Formula	Symmetry	System	Functional	Average outward displacement of the defect's nearest neighbors [angstrom]	Maximum atomic displacement in the host lattice [angstrom]
monoclinic In6NPAs4	#5	neutral point defect V_In (site 2 of 3), simulation box of 36 atoms	r2SCAN	-0.266	0.403
tetragonal Pd9TiMg2	#123	neutral point defect V_Pd (site 2 of 4), simulation box of 48 atoms	r2SCAN	-0.038	0.061
Ti2TaC2N	P-3m1	neutral C vacancy, 24-atom cell	r2SCAN	0.057	0.074
monoclinic FeZr2Si2	#12	neutral point defect Fe_Si (9-fold site), simulation box of 30 atoms	r2SCAN	-0.029	0.091